First-principles data

| crystal | symmetry | expt. | method | result |
|---|---|---|---|---|
| La2Ni4PtSb3 | P-4m2 | - | r2SCAN | ρλ product along the least favorable axis 26.6 ×10⁻¹⁶ Ω m² |
| CeOs2 | Fd-3m | band gap 0 eV (C15 (MgCu2 type), a metal, no gap) | HSE06 | calculated band gap 0.0 eV |
| Na2SbF6 | P42/mnm | - | HSE06 | calculated band gap 1.4 eV |
| Ba11Ta6S26 | P1 | - | r2SCAN+rVV10 shifted to the HSE06 gap | calculated offset of the absorption onset above the band gap 0.28 eV; direct absorption edge (α = 10 μm⁻¹) 2.38 eV; α_direct at λ = 589 nm 5.0 per μm; theoretical maximum power conversion efficiency of a 0.5 μm thick solar cell from direct absorption 24.0 % |
| Ti2Co2Ga | Immm | - | r2SCAN | σ_abs/V for a small spherical nanoparticle in water at λ = 400–700 nm 10 μm²/μm³; σ_abs/V for a small spherical nanoparticle in water at λ = 700–1350 nm 4.2 μm²/μm³ |
| Na3ScCl6 | P21/c | - | r2SCAN | electron band mass 17.00 m_e |
| CsYCuBr5 | C2/c | - | r2SCAN+rVV10 | electric field gradient (EFG) Vzz at copper nuclei -1.19 ×10²¹ V/m²; Cu quadrupolar asymmetry parameter ηQ 0.41; size of the Cu NMR quadrupolar coupling CQ 6.35 MHz; position of the highest-frequency peak in the copper NQR spectrum 3.26 MHz |
| MgSnTeO6 | P321 | - | r2SCAN shifted to the HSE06 gap | ordinary refractive index at 589 nm 1.91; index of refraction along c at a wavelength of 589 nm 1.86 |